Simulation summary

Formula  Space group  Case  Theory  Remark  Result
wurtzite ZnO  P63mc  Cu on Zn's site next to a vacancy of O, charge +2, spin 1/2, about Cs symmetry, nucleus: Cu with 3 O at 1.85 to 1.89 Å, part of the defect and with the most spin  hybrid DFT (HSE06)  transition-metal guests' couplings missed their lab check; the orbital term is left out, and may be large  dipolar ⁶³Cu hyperfine coupling A_dip (A∥ = A_iso + 2A_dip) -273 MHz
ruthenium  #194  strained along the (10-10) plane normal, no lateral cell relaxation  RPBE  past the first instability in r2SCAN  true stress at 15% tensile strain 41.8 GPa; true stress at 18% tensile strain 43.3 GPa; true stress at 21% tensile strain 43.2 GPa; true stress at 24% tensile strain 42.0 GPa
parallel bilayer of ZrS2 on H-MoTe2 in AbA AbC stacking  -  stacking listed bottom to top, anions in uppercase, layers strained to a common in-plane lattice constant  HSE06-D3(BJ) on r2SCAN+rVV10 geometries  not checked against measurements  electrostatic potential difference (vacuum above minus vacuum below) -237.9 mV
4H-silicon carbide  -  Fe at an interstitial site, 4H polytype, charge +1, spin 3/2, about C3v symmetry, nucleus: Si with 4 C at 1.81 to 2.01 Å and 1 Fe at 2.15 Å, 2.15 Å from the atom with the most spin, mean of 3 alike  PBEsol on HSE06 geometries  -  local spin population from Voronoi analysis 0.024 electrons
aqueous-phase HF attack cleaving the B–O linkage of a BF2-OSi(OH)3 cluster representing borosilicate glass  -  1 M etchant, 3 more waters treated explicitly, associative channel  PBE0-D3(BJ)/SMD//B3LYP-D4  this method missed its lab check  Gibbs free energy of the reactant complex relative to the separated reactants at 25 °C 13.6 kJ/mol; Gibbs energy of the addition intermediate at 25 °C measured from the isolated reactants -47.5 kJ/mol; Gibbs free energy change from the separated reactants to the product complex at 25 °C -38.7 kJ/mol
otherwise H-covered Si(001)-2×1 with unrebonded SB steps  -  reaction AsH3(g) → AsH2* + H* (dissociative adsorption) at two neighbouring atoms of a step's edge (bare Si and bare Si), 4.73 nm² cell  RPBE//r2SCAN+rVV10  not checked against measurements  precursor-state adsorption energy before reaction (negative = bound) -0.06 eV; reaction energy relative to the separated reactants -1.95 eV
gallium nitride  #186  substitutional Y on the Ga site at the (10-10) IDB*, q = 0  DFT (r2SCAN)  not checked against measurements  segregation energy at the site closest to the fault plane (negative = bound) -0.142 eV
gaseous As4  -  name: tetraarsenic  PBE0-D3(BJ)//ωB97X-D3(BJ)  not checked against measurements  adiabatic EA 0.40 eV; negative-ion vertical detachment energy 1.37 eV
α-quartz silica  #154  Sb-for-Si substitution, charge 0, spin 1/2, about C1 symmetry, nucleus: Si with 4 O at 1.60 to 1.63 Å, 3.08 Å from the atom with the most spin  hybrid DFT (HSE06)  -  local spin population from Voronoi analysis 0.000 electrons; local s-channel spin population (PAW-sphere projection) -0.001 electrons; spin-up minus spin-down p occupation in the atom's PAW sphere -0.002 electrons; d-orbital spin population in the atom's PAW sphere 0.001 electrons
W on free-standing 1L h-BN with a V_B under +4% biaxial strain (tensile)  -  -  HSE06+rVV10 on r2SCAN+rVV10 geometries  not checked against measurements; assumes that the spin changes freely; leaving the opening costs more  out-of-plane migration barrier through the layer from the landing site 0.67 eV
C11b-MoSi2(110)/B (7.1 nm⁻²)/C11b-MoSi2(110) stack  -  layers listed bottom to top, close-packed directions aligned  LAK + Landauer transport  the same calculation in r2SCAN missed its lab check on sharp joins of pure metals; an idealized interface; sensitive to the cell, as the crystal has few channels; a lower structure may exist  ASR (area-specific resistance) 5.24 fΩ m²; average reflection probability R 35.3 %; Landauer conductance divided by cross-sectional area 0.06739 ×10¹⁵ S/m²
Si dangling bond back-bonded to two Si and one O near the interface of the HfO2/SiO2/Si(001) stack  -  0.6 Å into the Si from interface 1, the upper (001) face of Si against SiO2, total charge 0, reaction: Si• + HF → Si-F + H  hybrid DFT (HSE06)  one path at one site in one model; the molecule starts bonded to another atom; the released atom ends up bonded, not free; not checked against measurements  initial-state energy on the reaction path, measured from the bare neutral dangling bond and isolated HF -0.85 eV
bare Cu(111)  -  HfCl4 adsorbed on a full inhibitor layer of benzenethiol (bound by PhSH → C6H5S* + ½ H2; 5.4 per nm²), 1.48 nm² cell, gas at 10 Pa  transition-state theory on optB88-vdW//r2SCAN+rVV10  not checked against measurements; with estimated vibrations  log10 θ_eq of the intact molecule at 250 °C, neglecting reactions -8.8
free-standing (001) slab of polar orthorhombic (Pca21) ZrO2 with 6 cation layers  -  bulk polarization along c, both surfaces with 3 H2O adsorbed apiece per 27 Å² cell, surface polarity assigned as cleaved  HSE06 on r2SCAN+rVV10 geometries  not checked against measurements; the film left that phase as it relaxed, and what it became depends on the search; some molecules are loosely bound and turn easily; sensitive to the arrangement of H  vacuum level difference between the polar faces (positive minus negative) 0.85 eV
splitting of chemisorbed TiF3 into adsorbed TiF2 and a fluorine adatom on Al-terminated Al3Ti(110)  -  -  harmonic transition-state theory on r2SCAN+rVV10//rev-vdW-DF2  the same calculation in rev-vdW-DF2 missed its lab check on barriers; may include the slab's own magnetism  log10(k_f/s⁻¹) at 200 °C 5.0; log10(k_f/s⁻¹) at 300 °C 6.4; log10(k_f/s⁻¹) at 400 °C 7.4
amorphous In-Ti oxide (In:Ti = 5:1)  -  -  DFT (r2SCAN)  a learned potential made the glass; not checked against measurements  mean In–O bond length 2.187 Å; mean Ti–O bond length 1.956 Å; mean coordination number (CN) of In 5.64; mean coordination number (CN) of Ti 5.32; mean coordination number (CN) of O 3.53
cubic diamond (carbon)  -  Li on a lattice site, charge state +1, 2 unpaired electrons, off-center Li, free-carrier scattering neglected, defect concentration 1 × 10²⁰ cm⁻³  PBEsol (partly with r2SCAN force constants) + T-matrix and Boltzmann transport  the same calculation in r2SCAN missed its lab check on dopants that give free carriers; leaves out scattering by the defect's spin or reorientation; from a small supercell, whose images affect the defect strongly; rough, as a distortion around the defect is nearly unstable  LTC at 300 K with the defect modelled solely by its mass difference ΔM 1990 W/m-K; phonon thermal conductivity at 300 K with defect-induced force-constant changes but no mass difference 595 W/m-K
doubly H-occupied O vacancy in amorphous indium gallium zinc oxide (In:Ga:Zn = 5:1:6)  -  -  HSE06 (relaxed in HSE06)  a learned potential made the glass; not checked against measurements  site-to-site standard deviation of the lowest H hopping barrier, metal-to-metal hops, q = 0 0.48 eV
ScAl7N8  Cm  Sn on Al's site, an ordered alloy, on the 2a site with 4 N neighbours at a mean 1.91 Å, in the growth that favours it most, with chemical potentials relative to the elements of 0 eV for Sn and -2.23 eV for Al  r2SCAN with HSE06 band edges  the host itself is unstable; the chemical potentials are unsure; an unsure finite-size correction; not checked against measurements  formation energy (charge -4, Fermi level at VBM) 24.22 eV
non-crystalline Al2O3 with 7.2 surface OH groups per square nanometer  -  reaction SiMe3Cl → SiC3H9* + Cl* (SiMe3Cl = chlorotrimethylsilane), surface cell area 1.11 nm²  r2SCAN+rVV10  one patch of a glass that a learned potential made; the slab has a lower form  d(Si–O) of the new bond in the product 1.71 Å
gas-phase ion-pair formation e⁻ + Ru(CO)4(CNMe) → Ru(CO)4⁺ + CNMe⁻ (as loosely held pieces) + e⁻  -  CNMe: methyl isocyanide  ωB97M-V//ωB97X-D3(BJ)  not checked against measurements; far from the other functionals  thermochemical threshold at 0 K 8.93 eV
the reactant complex of the gas-phase reaction Hf(CH3O)3Cp + SiH3NHSiH3 → Hf(N(SiH3)2)(CH3O)3 + CpH  -  singlet; second reactant: a molecular model of an imide bridge; surface modeled: silicon nitride  ωB97M-V//ωB97X-D3(BJ)  not checked against measurements  enthalpy change from the free reactants at 298 K -34.2 kJ/mol
the gas-phase reaction WO2(OiPr)2 → WO2H(OiPr) + Me2CO  -  -  transition-state theory on PBE0-D3(BJ)  not checked against measurements  log10(k∞/s⁻¹) at 200 °C -6.8; log10(k∞/s⁻¹) at 300 °C -3.2; log10(k∞/s⁻¹) at 400 °C -0.7
aq. HO2⁻ oxidation of Ga(OH)2(H2O)-PH2 (Ga-P bond, cluster model for GaP)  -  extra explicit H2O: 3, etchant: 1 mol/L, reaction type: multistep oxidation  PBE0-D3(BJ)/SMD//B3LYP-D4  this method missed its lab check; B3LYP-D4 and ωB97M-V disagree, so the saddle may be misplaced; the metal has fewer neighbors than in many solids, so may react far more easily than its film; the metal may hold too few waters; ωB97M-V's barriers on metals are below measured ones  free energy of activation ΔG_act (25 °C, max. rise from reactants or any prior minimum) 88.7 kJ/mol; base-10 logarithm of the per-bond Eyring rate in s⁻¹ at 25 °C and an etchant concentration of 1 mol L⁻¹ -2.7